compound	space group	case	theory	remark	result
reaction Rh(hfac)(CO)$_2$* → Rh(CF$_3$C(O)CC(CF$_3$)O)(CO)$_2$* + H* on Rh(111) precovered with 10.2 Si per nm²	-	1.57 nm² cell, hfac: hexafluoroacetylacetonate	r2SCAN+rVV10//rev-vdW-DF2	the same calculation in rev-vdW-DF2 missed its lab check on clean surfaces' barriers; the barrier may be too high, as the path starts above the reactants' lowest state; the surface itself rearranges; the slab's lower magnetic state isn't used; it binds differently on the clean surface	transition-state energy relative to that on the clean surface, both referenced to the gas phase -0.30 eV
aminated monoclinic HfO$_2$(001) with 3.8 × 10¹⁴ cm⁻² bridging NH$_2$ and 3.8 × 10¹⁴ cm⁻² bridging OH	-	surface Hf atom (bonded to 5 O and N, and to O of the adsorbate; 1.2 Å below the adsorbate-free surface's top heavy atom) beside intact adsorbed EtOH, coverage 0.95 per nm²	PBEsol ΔSCF on r2SCAN+rVV10 geometries	its lab check passed, but had no case like this; the surface is metastable, as it has a lower form; its calibration, in a metal, may not carry over; less sure for a transition metal in a compound	Hf 4f7/2 BE (vs. E$_{vac}$ of the adsorbate-free surface, one-point calibration to experiment) 20.27 eV
amorphous Ga-Zn oxide (Ga:Zn = 2:1)	-	Ga atom (bonded to 4 O; 3.96 Å from the defect) at an O vacancy holding one H (charge +1; as H on metal; the missing O was bonded to 2 Ga and 1 Zn; nearest metals Ga at 2.1 Å, Zn at 2.4 Å, Ga at 2.5 Å, Ga at 2.6 Å and Zn at 3.2 Å)	HSE06 on r2SCAN geometries	such values missed their lab check; a learned potential made the glass	nuclear quadrupole coupling constant C_Q of ⁷¹Ga 9.6 MHz
a-Ga-Zn-O (cation ratio Ga:Zn = 5:1)	-	Ga atom (with a share of the trapped electrons; neighbours O at 1.84, 1.89 and 1.92 Å; nearest metal Ga at 2.38 Å; 2.28 Å from the defect) at interstitial H (charge -1; as a hydroxyl; nearest metals Ga at 2.3 Å, Ga at 2.4 Å, Ga at 2.6 Å, Ga at 2.7 Å and Zn at 3.1 Å)	r2SCAN ΔSCF	not checked against measurements; a learned potential made the glass; metals trap two of the electrons; without the cell's charged background, about 0.2 eV higher per unit of positive charge	Ga 2p chemical shift in binding energy, referenced to the average of all Ga sites in the defect-free film -0.65 eV
WCl$_5$(ads) on clean Pt(111)	-	coverage 0.94 per nm², intact	r2SCAN+rVV10	the program warned about an electronic state	min. d(W–Pt), adsorbate W to surface Pt 2.52 Å; min. d(Cl–Pt), adsorbate Cl to surface Pt 2.39 Å; largest-magnitude change in W-Cl bond length on adsorption (signed) 0.297 Å
reaction CHCHCH* → C$_2$H$_2$* + CH* on Al/Cu-terminated η2-CuAl(001) (axes b < c < a)	-	-	r2SCAN+rVV10//rev-vdW-DF2	the same calculation in rev-vdW-DF2 missed its lab check; the surface itself rearranges	activation energy (E$_a$) relative to the adsorbed reactant state 2.14 eV
non-crystalline CaMgSi$_2$O$_6$	-	one Ar atom, at one cell's bottleneck, in a ring of 2 Ca, 3 Si and 5 O atoms, centred 1.09 Å from the nearest atom of the undisturbed glass, closest contact Ar to O 2.67 Å	r2SCAN on r2SCAN+rVV10 geometries	not checked against measurements; a learned potential made the glass; bonds of the glass change; a lower path may be missing	permeation barrier (highest point on the lowest-barrier path through the glass, relative to the free gas) 3.78 eV; diffusion barrier (highest point on the lowest-barrier path through the glass, relative to the lowest-energy site) 2.76 eV
a Ge vacancy near the interface of GeO2 on Ge(001)	-	0.9 Å into the Ge from interface 1, at a site bonded to 2 Ge + 2 O	TASK	one site in one model; one charge is only metastable; the defect moves or rebonds away from this site; includes a wider rearrangement of the stack; not converged with the cell's size; the same calculation in HSE06 missed its lab check	trap energy E$_T$ − E$_V$ for the -2/-4 transition, referenced to the Ge valence band 0.98 eV; trap energy E$_T$ − E$_V$ for the -3/-4 transition, referenced to the Ge valence band 1.02 eV
reaction Ru(C6H6)(chd)* → Ru(chd)* + C6H6* on Ru(10-15) precovered with 5.9 O per nm²	-	1.69 nm² cell, chd: 1,3-cyclohexadiene	rev-vdW-DF2	the layer rearranges into a higher form than its reference, and a lower one may exist; the search may have missed a lower arrangement of the layer	Ru-C bond length in the transition state (breaking bond) 2.88 Å; absolute value of the transition-state imaginary frequency, frozen slab 61 cm^-1; net charge on the adsorbate at the saddle point (Bader partitioning) -0.04 e; zero-point energy correction to the forward activation energy -0.01 eV
reaction HCl* → Cl* + H* on Si-terminated IrSi(011) (axes b < a < c) precovered with 8.9 Cl per nm²	-	1.57 nm² cell	rev-vdW-DF2	-	Cl-H bond length in the transition state (breaking bond) 1.50 Å; absolute value of the transition-state imaginary frequency, frozen slab 190 cm^-1; net charge on the adsorbate at the saddle point (Bader partitioning) -0.10 e; zero-point energy correction to the forward activation energy -0.07 eV
InN(000-1) surface with hydrogen adatoms	-	reaction AlCl3(g) + H* → AlCl2* + HCl(g) (exchange with a surface group; the molecule's Cl atom bonds to the surface group's H atom, and the rest of the molecule stays on the surface) at a surface N atom, H on three top atoms in four, 1.30 nm² cell	r2SCAN+rVV10	-	zero-point vibrational energy (ZPVE) correction to the barrier height, measured from the adsorbed state -0.14 eV; zero-point vibrational contribution to the energy of the activated complex, relative to the separated reactants -0.10 eV; ZPE(adsorbed state before reaction) − ZPE(separated reactants) 0.04 eV; zero-point energy correction to the reaction energy from the separated reactants to the separated products -0.13 eV
Si$_3$N$_4$ (amorphous, surface F: 4.3 nm⁻², surface NH: 4.3 nm⁻²)	-	etch step (*N)SiF3 + HF(g) + HF(g) → *NH + HF(g) + SiF4(g) (HF breaking the last Si-N back bond, with a second HF as the proton's relay; once the site has reacted with 2 HF), at the Si that starts bonded to F at 1.57, F at 1.57, F at 1.58 and N at 1.68 Å, whose 1.68 Å bond breaks, 1.16 nm² cell	transition-state theory on RPBE//r2SCAN+rVV10	r2SCAN+rVV10 missed its lab check on barriers; a higher saddle may lie on the way; a proton is already shared or passed in the adsorbed state; its edge-sharing tetrahedra may be unusually reactive; one patch of a glass that a learned potential made; one site of one small amorphous model; the reference surface relaxed to a lower form; the surface is metastable, as it has a lower form	log₁₀ of the surface reaction rate constant k (s⁻¹) from the adsorbed state at 25 °C -10.7; log₁₀ of the surface reaction rate constant k (s⁻¹) from the adsorbed state at 250 °C -0.9; log₁₀ of the surface reaction rate constant k (s⁻¹) from the adsorbed state at 600 °C 4.4
reaction Al(C2H5)2(EtCp)* → Al(C2H5)(EtCp)* + C2H5* on Al-terminated Ni2Al3(10-11)	-	-	optB88-vdW//rev-vdW-DF2	the same calculation in rev-vdW-DF2 missed its lab check	TS energy vs. gas-phase reactant -1.43 eV
GaN(10-10), with one OH on each top Ga and one H on each top N	-	band of the antisymmetric Ga-N stretch of NH bonded to three Ga (mixed with the Ga-O stretch of OH bonded to Ga; 11 modes per cell), 1.0 nm² cell	r2SCAN+rVV10	not checked against measurements; less sure, as it couples to atoms that were held	I$_{IR}$ per cell (E ⊥ surface) 0.0 km/mol
silicon	-	$\mathrm{S_{Si}}$-$\mathrm{Pt_{Si}}$ associate, in its lowest form at each charge	HSE06	the spin is unsure	lowest eigenvalue of the elastic dipole tensor in charge state 0 (positive for lattice expansion) -5.9 eV; P$_2$ (q = 0), elastic dipole tensor eigenvalue with P$_1$ ≤ P$_2$ ≤ P$_3$ (positive for expansion) -5.9 eV; elastic dipole tensor, max. principal value (q = 0, > 0 for expansion) 3.1 eV
Mg and Zr co-doped wurtzite AlN (8.33% and 8.33% of cation sites, respectively)	-	(0001) film at 0% biaxial strain, one quasi-random Al40Mg4Zr4N48 cell, uniform polarization reversal through the layered hexagonal structure	r²SCAN	the same calculation in r2SCAN+rVV10 missed its lab check; real films switch at far lower fields	ideal coercive field from the steepest point of the switching energy profile, forward 29.5 MV/cm; intrinsic coercive field for backward switching, from the steepest slope of the energy path 28.8 MV/cm
Si vacancy defect near the (111) Si/Si$_3$N$_4$ interface	-	3.7 Å into the Si from interface 1, at a site bonded to 4 Si	r²SCAN	one site in one model; shallow levels aren't counted; the defect moves or rebonds away from this site	ground-state charge state in the p-type limit (E$_F$ at the Si VBM) 0.00 e; equilibrium charge state at E$_F$ = E$_C$ in Si -1 e
Ir(111) (clean surface)	-	ordered monolayer of the phosphonic acid C11H25O3P (R-PO(OH)2 → RPO3H* + ½ H2, R = undecyl), 5.24 molecules per nm², 1 per cell	r2SCAN+rVV10 on rev-vdW-DF2 geometries	this kind of calculation missed its lab check; such changes were mostly too negative	work function shift ΔΦ on coating -2.62 eV
amorphous Ga$_2$O$_3$ (a-Ga$_2$O$_3$)	-	Ga atom (bonded to 5 O; 3.86 Å from the defect) at an O vacancy holding two H (charge 0; as two H on metals; the missing O was bonded to 3 Ga; nearest metals Ga at 1.8 Å, Ga at 1.9 Å, Ga at 2.0 Å, Ga at 2.8 Å and Ga at 3.2 Å)	r²SCAN	such values missed their lab check; a learned potential made the glass	nuclear quadrupole coupling constant C_Q of ⁷¹Ga -28.0 MHz; η (EFG) 0.38
a single Na adatom on bare TiN(111), ending in Ti	-	-	transition-state theory on RPBE	the same calculation in r2SCAN+rVV10 missed its lab check on barriers; a barrier under about 0.01 eV isn't resolved; the search for paths was incomplete; a saddle lies slightly off the traced path; the program warned about an electronic state; the slab's magnetism may be an artefact; the prefactor is assumed, and may be tenfold off; only a scale, as the barrier is under 3 kT	surface-diffusion hop rate per path, lowest-barrier direction, 25 °C 4.6e+12 s⁻¹; surface-diffusion hop rate per path, lowest-barrier direction, 100 °C 6.1e+12 s⁻¹; surface-diffusion hop rate per path, lowest-barrier direction, 250 °C 9.1e+12 s⁻¹; surface-diffusion hop rate per path, lowest-barrier direction, 400 °C 1.2e+13 s⁻¹
ordered Hf$_{0.5}$Zr$_{0.5}$O$_2$	P2$_1$, #4	point defect $\mathrm{Co_{i}}$, an ordered alloy	r2SCAN with HSE06 band edges	a lower state may be missing; less sure for a partly filled d or f shell; the host's gap may be too narrow	transition level ε(0/-) measured from the VBM 4.66 eV; transition level ε(0/-) measured down from the CBM 1.05 eV; transition level ε(-/3-) measured from the VBM 4.99 eV; transition level ε(-/3-) measured down from the CBM 0.72 eV
In(CH$_3$)Cl$_2$ + Al(CH$_3$)$_3$ → In(CH$_3$)$_2$Cl + Al(CH$_3$)$_2$Cl (gas-phase ligand exchange)	-	-	ωB97X-D3(BJ)	-	length of the newly formed In–C bond in the first product 2.12 Å; Mayer bond order of the new In-C bond in the first product 1.06; Hirshfeld atomic charge of indium in product 1 0.62 e; d(Al–Cl) of the new bond in the second product 2.11 Å; Mayer's bond order for the new aluminum-chlorine bond in the second-listed product 1.14; Hirshfeld charge on Al in the second product 0.58 e
a-In-Zn-O (cation ratio In:Zn = 1:5)	-	O atom (bonded to 4 Zn; 3.67 Å from the defect) at an O vacancy holding one H (charge +1; as H on metal; the missing O was bonded to 1 In and 3 Zn; nearest metals In at 2.0 Å, Zn at 2.1 Å, Zn at 2.3 Å, Zn at 3.1 Å and Zn at 3.2 Å)	HSE06 on r2SCAN geometries	such values missed their lab check; a learned potential made the glass	oxygen-17 quadrupolar coupling C_Q -2.18 MHz
alpha-aluminium oxide	R-3c, #167	point defect $\mathrm{Os_{Al}}$, charge +2, spin 3/2, about C3 symmetry, nucleus: O with 3 Al at 1.90 to 2.07 Å and 1 Os at 1.91 Å, 1.91 Å from the atom with the most spin, mean of 3 alike	PBEsol on HSE06 geometries	-	isotropic ¹⁷O HFCC -1.90 MHz; anisotropic part b of the ¹⁷O hyperfine interaction (A∥ = a$_{iso}$ + 2b) 5.12 MHz; nuclear quadrupole coupling constant of ¹⁷O -3.14 MHz; spin-up minus spin-down electron count in the atom's Voronoi cell 0.200 electrons